Simulation summary

## bare GaN(10-10), surface Ga atom (bonded to 3 N, and to Cl of the adsorbate; 0.2 Å below the adsorbate-free surface's top heavy atom; one of 2 alike) beside reacted SiHCl3 (split into Cl2HSi (on Ga and N) and Cl (on Ga)), coverage 1.01 per nm²
r2SCAN+rVV10 results
remark: other products may be lower
smallest bonded Ga–N distance: 1.81 Å
distance from Ga to its farthest bonded N neighbor: 1.92 Å
Ga–Cl bond length to the adsorbate: 2.42 Å